When cubic ZnS(100)/orthorhombic Rh₂O₃(100) is calculated with r2SCAN+rVV10 with HSE06 band edges, the Ev(ZnS) - Ev(Rh₂O₃) is -0.42 eV and the Ec(ZnS) - Ec(Rh₂O₃) is 0.42 eV. We ran r2SCAN+rVV10 on tetragonal InGaAs₂(100) [zincblende (110)] covered by A15 Nb₃Au(110) (remark: this method failed a lab check: work of separation) and found that its interfacial work of separation is 2.98 J/m². We ran r²SCAN on an AlCa/ZrO₂ gate stack (remark: a learned potential made the glass) and found that its Φm of the separated electrode is 2.834 eV and its unrelaxed W_sep is 2.511 J/m². We ran r2SCAN+rVV10 on monolayer Sb₂Te₃ supported on PtTe₂ and found that its unrelaxed work of adhesion is 0.281 J/m², its height of the monolayer above the substrate surface is 3.411 Å, its work function Φ of the contact is 4.415 eV and its change in E_vac after adding the 2D layer is -0.045 eV. When As in place of Si at the interface of CoSi2(111) on Si(111), type A (1.95×10¹⁴ per cm²) is calculated with HSE06 (remark: the contact is strongly strained; an idealized interface; the same calculation in r2SCAN failed its lab check), the solute segregation energy ΔE_seg referenced to a bulk-like site in Si is -0.36 eV, the interfacial segregation energy relative to bulk CoSi₂ is -0.28 eV and the ΔE for impurity transfer (bulk Si → bulk CoSi₂) is -0.08 eV. We ran r2SCAN+rVV10 on cubic FeCo(110) covered by cubic HfO₂(110) (distorted by relaxation) (remark: an idealized interface; this method failed its lab check) and found that its relaxed-ion inverse interface capacitance is 0.4 m²/F and its ΔEOT (relaxed ions) is 0.1 Å. We ran HSE06 on Sb-doped ZrSi(001)/Si(111) interface (Sb on Si site) (1.95×10¹⁴ cm⁻²) (remark: the contact is strongly strained; an idealized interface; the same calculation in r2SCAN failed its lab check) and found that its solute segregation energy ΔE_seg referenced to a bulk-like site in Si is -1.04 eV, its interfacial segregation energy relative to bulk ZrSi is -1.46 eV and its ΔE for impurity transfer (bulk Si → bulk ZrSi) is 0.42 eV. We ran r2SCAN+rVV10 on cubic KBr(100) covered by fcc Pt(111) and found that its minimum interfacial distance is 2.79 Å and its interfacial dipole shift is 2.01 eV.